Computed values

Q: What does PBEsol give for a (100)-oriented surface of tetragonal BiPd4Pt4 (space group I4/mmm, #139) (16.9 Å film)?
A: The surface energy is 1.9 J/m2.

Q: What does HISS+SOC give for a (010)-oriented surface of orthorhombic ordered Mg0.2Cd0.4Zn0.4S (space group Imm2, #44) (7.9 Å film) (remark: doubtful: it includes the strain energy of another functional's geometry)?
A: The surface energy is 0.5 J/m2.

Task: estimate the r2SCAN+SOC result for a (11-20)-oriented surface of rhombohedral AuBa2Si (space group R3m, #160) (8.9 Å film) (remark: doubtful: it includes the strain energy of another functional's geometry).
Answer: surface energy 0.5 J/m2

Task: estimate the vdW-DF result for a (110)-oriented surface of cubic InAgLaSr (space group F-43m, #216) (11.0 Å film) (remark: doubtful: it includes the strain energy of another functional's geometry).
Answer: surface energy 0.7 J/m2

Q: What does PBEsol give for a (100)-oriented surface of tetragonal Zn2Ni5As (space group I4/mmm, #139) (5.4 Å film)?
A: The surface energy is 1.9 J/m2.

Q: What does r2SCAN+D3(BJ) give for a (100)-oriented surface of tetragonal TiSr2O3F2 (space group P4/nmm, #129) (9.4 Å film)?
A: The surface energy is 1.0 J/m2.

Q: What does HSE06 give for a (110)-oriented surface of tetragonal AgAu3Sc2 (space group P4mm, #99) (12.4 Å film) (remark: doubtful: it includes the strain energy of another functional's geometry)?
A: The surface energy is 1.2 J/m2.

Task: estimate the vdW-DF-C09 result for the (10-10) surface of Mg5Y (space group R32) (9.6 Å film) (remark: doubtful: it includes the strain energy of another functional's geometry).
Answer: surface energy 1.0 J/m2

Q: What does WC give for the (100) surface of NbNiSi2 (space group P4/nmm) (8.9 Å film) (remark: doubtful: it includes the strain energy of another functional's geometry)?
A: The surface energy is 2.5 J/m2.

Q: What does vdW-DF3-opt1 give for the (100) surface of HfNb2Mo8 (space group C2/m) (7.8 Å film) (remark: doubtful: it includes the strain energy of another functional's geometry)?
A: The surface energy is 3.3 J/m2.

Task: estimate the r²SCAN result for a (100)-oriented surface of orthorhombic AlZn2Cu (space group Pmmn, #59) (4.3 Å film).
Answer: surface energy 0.9 J/m2

Task: estimate the PBEsol result for a (111)-oriented surface of Cu3Au-type SnPt3 (9.3 Å film).
Answer: surface energy 1.5 J/m2

Q: What does PBEsol give for the (100) surface of Co2Pd2Ni5 (space group C2/m) (10.2 Å film)?
A: The surface energy is 2.9 J/m2.

Q: What does r²SCAN give for the (100) surface of HfTi2O (space group Cmmm) (6.9 Å film)?
A: The surface energy is 2.0 J/m2.

Task: estimate the HSE06 result for a (100)-oriented surface of tetragonal GeSc2Te4 (space group I-4m2, #119) (5.8 Å film).
Answer: surface energy 0.2 J/m2

Q: What does HSE06 give for the (001) surface of BaPd8P2 (space group C2/m) (22.5 Å film) (remark: doubtful: it includes the strain energy of another functional's geometry)?
A: The surface energy is 1.0 J/m2.

Q: What does HSE12s give for a (100)-oriented surface of tetragonal ordered W0.5Mo0.5 (space group P4/nmm, #129) (11.1 Å film) (remark: doubtful: it includes the strain energy of another functional's geometry)?
A: The surface energy is 3.6 J/m2.

Q: What does BEEF-vdW give for a (110)-oriented surface of tetragonal CuAuNi2 (space group P4mm, #99) (3.8 Å film) (remark: doubtful: it includes the strain energy of another functional's geometry)?
A: The surface energy is 1.4 J/m2.

Q: What does PET-OMat-S (machine-learned potential) give for a (010)-oriented surface of orthorhombic AgW3 (space group Immm, #71) (4.4 Å film)?
A: The surface energy is 2.0 J/m2.

Task: estimate the r²SCAN result for a (001)-oriented surface of monoclinic W8Nb2Ta (space group C2/m, #12) (20.6 Å film).
Answer: surface energy 3.7 J/m2

Task: estimate the HSE06 result for the (001) surface of ScZrGe (space group P4/nmm) (7.5 Å film) (remark: doubtful: it includes the strain energy of another functional's geometry).
Answer: surface energy 1.0 J/m2

Q: What does HISS+SOC give for the (11-20) surface of Ca2LaBiO6 (space group R-3) (6.0 Å film) (remark: doubtful: it includes the strain energy of another functional's geometry)?
A: The surface energy is 1.0 J/m2.

Q: What does r2SCAN+rVV10 give for a (100)-oriented surface of tetragonal Pd4Nb (space group I4/m, #87) (12.5 Å film)?
A: The surface energy is 2.5 J/m2.

Q: What does MACE-MPA-0 (machine-learned potential) give for the (010) surface of CdHgSeTe (space group Pmc21) (7.7 Å film)?
A: The surface energy is 0.1 J/m2.

Task: estimate the PBEsol result for a (010)-oriented surface of monoclinic AgGeSiP3 (space group Cm, #8) (7.5 Å film).
Answer: surface energy 0.7 J/m2

Q: What does HSE06 give for a (010)-oriented surface of orthorhombic V5Ge (space group Cmmm, #65) (12.2 Å film) (remark: doubtful: it includes the strain energy of another functional's geometry)?
A: The surface energy is 3.3 J/m2.

Q: What does HSE06 give for a (110)-oriented surface of tetragonal ordered Ba0.5Sr0.25Ca0.25 (space group P4mm, #99) (10.1 Å film) (remark: doubtful: it includes the strain energy of another functional's geometry)?
A: The surface energy is 0.4 J/m2.

Q: What does MEAM (force field) give for a (110)-oriented surface of orthorhombic PdV (space group Pnma, #62) (3.9 Å film)?
A: The surface energy is 2.3 J/m2.

Q: What does r2SCAN+rVV10+SOC give for a (10-10)-oriented surface of trigonal SnPbS2 (space group P-3m1, #164) (8.3 Å film) (remark: doubtful: it includes the strain energy of another functional's geometry)?
A: The surface energy is 0.4 J/m2.

Task: estimate the r²SCAN result for the (010) surface of Rb2Na3Br5 (space group C2/m) (4.5 Å film).
Answer: surface energy 0.2 J/m2

Q: What does SCAN+rVV10 give for the (11-20) surface of Ag4Al3 (space group R3m) (4.4 Å film) (remark: doubtful: it includes the strain energy of another functional's geometry)?
A: The surface energy is 1.3 J/m2.

Task: estimate the r²SCAN result for a (11-20)-oriented surface of rhombohedral CrFrSe2 (space group R3m, #160) (7.7 Å film).
Answer: surface energy 0.3 J/m2